crystal, space group, theory, remark, result
Mg3TeO6, R-3, r2SCAN, -, electron self-trapping energy 0.49 eV; depth of the self-trapped electron's level 2.05 eV; self-trapping energy of an electron on a metal or metalloid 0.49 eV
Li4TlBiO6, C2, r2SCAN, no self-trapped carrier was found, electron self-trapping energy 0.00 eV
HfW2O8, P2_13, r2SCAN, -, electron self-trapping energy 0.65 eV; depth of the self-trapped electron's level 1.80 eV; depth of the level of an electron self-trapped on W 1.80 eV
Ta3O6N, Cm, r2SCAN, no self-trapped carrier was found, electron self-trapping energy 0.00 eV; self-trapping energy of an electron on a metal or metalloid 0.00 eV
MgZnWO5, C2/m, r2SCAN, -, electron self-trapping energy 0.97 eV; depth of the self-trapped electron's level 2.14 eV; self-trapping energy of an electron on a metal or metalloid 0.97 eV
ThP2O7, P21, r2SCAN, -, electron self-trapping energy 1.24 eV; depth of the self-trapped electron's level 2.51 eV; depth of the level of an electron self-trapped on Th 2.51 eV
Sc2SiO5, Pnnm, r2SCAN, -, electron self-trapping energy 0.64 eV; depth of the self-trapped electron's level 1.85 eV; depth of the level of an electron self-trapped on Sc 1.85 eV
InTi2(PO4)3, R-3c, r2SCAN, -, electron self-trapping energy 0.62 eV; depth of the self-trapped electron's level 1.42 eV